1. [Ti(C₃H₄O₃)(OH)₂(H₂O)₂] (solvent: water), distorted octahedral, singlet, ligand bound by 1 alcohol O and 1 carboxyl O; ligand, in any protonation state: L-lactate: B3LYP-D4/C-PCM with no outer waters bond length from Ti to the ligand's alcohol O 1.832 Å, Ti–O_carboxyl bond distance 2.049 Å, Ti–OH bond length 1.845 Å, minimum Ti–O(H2O) bond distance 2.178 Å, longest Ti–OH2 bond length 2.243 Å
2. a-MoO₃ surface (4.1 OH nm⁻²) representing the native oxide of molybdenum, reaction MoCp2H2 → MoH(C5H5)2* + H* (MoCp2H2 = bis(cyclopentadienyl)dihydridomolybdenum), 1.46 nm² supercell: r2SCAN+rVV10 (remark: one patch of a glass that a learned potential made) dTS(Mo–O) of the bond formed in the reaction 2.01 Å, dTS(H–Mo) of the bond formed in the reaction 1.72 Å, dTS(Mo–H) of the bond cleaved in the reaction 2.49 Å, lower bound on the imaginary frequency along the reaction coordinate at the transition state 182 1/cm